Q: What does RPBE ΔSCF on r²SCAN+rVV10 geometries give for a surface Ir atom (bonded to H and 9 Ir; level with the adsorbate-free surface's top heavy atom; one of 4 alike) beside reacted SiH3(NiPr2) (split into C6H14NSi (on Ir) and 3 × H (on Ir)) on clean (111) surface of iridium (θ = 0.98 nm⁻²) (remark: its lab check passed, but had no case like this; other products may be lower)?
A: The E_B(Ir 4f7/2) (E_F = 0, calibrated to one experimental line) is 60.37 eV and the ΔE_B(Ir 4f7/2) relative to the substrate line is -0.44 eV.